First-principles data

- CaNbO4 (space group P-1), (001) surface, ending in 2 O over Ca, from the bulk band edges: HSE electron affinity 4.31 eV
- Sb₂SeS₂(101̄4) surface (space group R3̄m, No. 166), Sb-terminated, with S beneath, from the bulk band edges: r2SCAN+rVV10 electron affinity 4.27 eV
- anti-bixbyite zinc nitride(110) surface, Zn₂N-terminated, with Zn₂N₂ beneath, from the bulk band edges: r²SCAN electron affinity 4.03 eV
- cesium tetraiodomercurate(101̄) surface (space group P2₁/m, No. 11), Cs-terminated, with I beneath, from the bulk band edges: r2SCAN+rVV10 electron affinity 3.11 eV
- Y₃Gd₅O₁₂(101) surface (space group I2₁2₁2₁, No. 24), GdO₂-terminated, with O beneath, from the bulk band edges: HSE electron affinity 0.52 eV
- MgAgAs-type SnAuEr(100) surface, terminated by a half-occupied layer of Au, with ErSn beneath, from the bulk band edges: r²SCAN (remark: 4f levels left out) electron affinity 3.77 eV
- Cu3TaTe4 (space group P-43m), (100) surface, ending in half a plane of Cu over 2 Te, from the bulk band edges: r2SCAN+rVV10 electron affinity 3.27 eV
- Au₂MgF₈(011) surface (space group P2₁/c, No. 14), F-terminated, with F, Au, F and F beneath, from the bulk band edges: HSE electron affinity 6.65 eV
- NiPS3 (space group C2/m), (011) surface, ending in S over S, NiP and S, from the bulk band edges: HSE electron affinity 3.85 eV
- SrNi2Fe(PO4)3 (space group Imma), (110) surface, ending in half a plane of Fe over O, from the bulk band edges: HSE electron affinity 4.09 eV
- barium manganese niobate(101̄1) surface (space group P3̄m1, No. 164), terminated by a half-occupied layer of MnO₂, with BaO beneath, from the bulk band edges: HSE electron affinity 1.74 eV
- natrotantite (Ta₄Na₂O₁₁), (011̄2) facet, terminated by 0.5 Na (out of NaO), with O, 2 O, Ta, O, Ta, O, Ta, 2 O, O, NaO and TaO beneath, from the bulk band edges: r²SCAN electron affinity 3.71 eV
- Ag2MgGeTe4 (space group I-42m), (001) surface, ending in half a plane of Ag over 2 Te, from the bulk band edges: r2SCAN+rVV10 electron affinity 4.52 eV
- VSrBaF₆(101̄0) surface (space group P3̄1c, No. 163), terminated by Sr (out of SrVF₂), with 2 F, VF₂ (out of SrVF₂) and 2 F beneath, from the bulk band edges: HSE electron affinity -0.23 eV
- AlGa₇O₁₂(010) surface (space group P1̄, No. 2), O-terminated, with Ga, O, Ga, 2 O, Ga, O, Ga, O, O and Al beneath, from the bulk band edges: r²SCAN electron affinity 4.61 eV
- wurtz-stannite GaCd₂AgSe₄(110) surface, Ag-terminated, with Se beneath, from the bulk band edges: r2SCAN+rVV10 electron affinity 4.80 eV
- barium metasilicate(100) surface (space group P2₁2₁2₁, No. 19), SiO-terminated, with Ba₂O₄ beneath, from the bulk band edges: HSE electron affinity 0.61 eV
- orthorhombic gadolinium aluminate(100) surface, terminated by 2 O, with Gd, Al₂O₂, Gd, 2 O, 2 O, Gd and Al₂O beneath, from the bulk band edges: HSE electron affinity 0.89 eV
- TiNi₄GeO₈(311) surface (space group F4̄3m, No. 216), terminated by a half-occupied layer of Ni, with 4 O and Ge beneath, from the bulk band edges: r2SCAN+U electron affinity 3.56 eV
- NiSrF₆(112̄0) surface (space group R3̄m, No. 166), terminated by 2 F, with SrNiF₂ beneath, from the bulk band edges: r2SCAN+U electron affinity 7.46 eV
- thiospinel Rh₂FeS₄(111) surface, Fe-terminated, with 3 S beneath, from the bulk band edges: HSE electron affinity 5.70 eV
- La₂TeF₄(101̄1) surface (space group R3̄m, No. 166), F-terminated, with La beneath, from the bulk band edges: r²SCAN electron affinity 2.33 eV
- Cu₂SiTe₃(010) surface (space group Cc, No. 9), terminated by a half-occupied layer of Cu₂Te₂, with CuSiTe₂ beneath, from the bulk band edges: HSE electron affinity 3.97 eV
- TeOF₂(101̄) surface (space group P2₁, No. 4), F-terminated, with F, 2 Te and O beneath, from the bulk band edges: HSE electron affinity 2.89 eV
- SrSnSiS4 (space group P21/m), (10-1) surface, ending in Sr over S, from the bulk band edges: HSE electron affinity 2.69 eV
- Sc₂GeO₅(001) surface (space group C2/c, No. 15), terminated by a half-occupied layer of Sc, with O, O, 2 O, Sc, GeO, GeO, Sc, 2 O, O, O and 2 Sc beneath, from the bulk band edges: HSE electron affinity 0.65 eV
- Mg2WO5 (space group Cmcm), (010) surface, ending in 2 O over 2 Mg, from the bulk band edges: HSE electron affinity 4.30 eV
- O3-NaCrO2 (space group R-3m), (10-11) surface, ending in half a plane of Na over O, from the bulk band edges: HSE electron affinity -0.24 eV
- zinc metavanadate(010) surface (space group Pbcn, No. 60), terminated by 2 O, with 4 O beneath, from the bulk band edges: r²SCAN electron affinity 6.24 eV
- WTaO₅(111̄) surface (space group C2/c, No. 15), terminated by a half-occupied layer of W, with O beneath, from the bulk band edges: r2SCAN+U electron affinity 4.62 eV
- AlNb4Te4Se4 (space group F-43m), (311) surface, ending in TeSe (out of TeSe2) over Al, from the bulk band edges: r2SCAN+rVV10 electron affinity 4.78 eV
- CaYAuTe3 (space group P21/m), (001) surface, ending in 2 Te over Y, from the bulk band edges: HSE electron affinity 4.21 eV